DFT results

1. amorphous InGaZnO4 of low density (5.53 g/cm³), O atom (bonded to 1 In and 2 Ga at 1.83 to 2.22 Å), defect-free, quenched sample 3: LAK on r²SCAN geometries (remark: such values missed their lab check; a learned potential made the glass) ¹⁷O NMR quadrupolar coupling parameter C_Q 4.22 MHz
2. otherwise H-covered Si(110), reaction SiH3CH3(g) → SiH2CH3* + H* (dissociative adsorption) at two bonded surface atoms (bare Si and bare Si), 1.25 nm² cell: HSE06-D3(BJ)//r²SCAN+rVV10 with a CCSD(T) cluster correction (remark: r2SCAN+rVV10 missed its lab check on barriers) activation energy from the adsorbed state 0.47 eV, E_TS relative to separated reactants 0.01 eV, reverse activation barrier E_a(rev) 2.42 eV, energetic span δE, max(E_j − E_i) with state j after state i 0.47 eV
3. (101) surface of α-cristobalite SiO2 with 4.9 Q³ silanols/nm², band of the O-H stretch of OH bonded to Si (3 modes per cell) at the reacting site before the step O-H* + MoOCl4 → O-MoOCl3* + HCl, slab model with a cell area of 1.6 nm²: rev-vdW-DF2 (remark: such values missed their lab check in r2SCAN+rVV10) intensity-weighted harmonic frequency ΣI_iω_i/ΣI_i 3621 cm-1
4. β-gallium oxide (C2/m), Co on the Ga site (CoGa), neutral defects on octahedrally coordinated Ga sites at 1×10²⁰ cm⁻³: PBEsol (partly with r²SCAN force constants) + T-matrix and Boltzmann transport (remark: the same calculation in r2SCAN missed its lab check) mode-averaged phonon-defect scattering rate at ν = 1.5 THz 0.44 ns⁻¹, mode-averaged phonon-defect scattering rate at ν = 2 THz 1.7 ns⁻¹, mode-averaged phonon-defect scattering rate at ν = 3 THz 5.9 ns⁻¹, mode-averaged phonon-defect scattering rate at ν = 4 THz 25 ns⁻¹, mode-averaged phonon-defect scattering rate at ν = 6 THz 58 ns⁻¹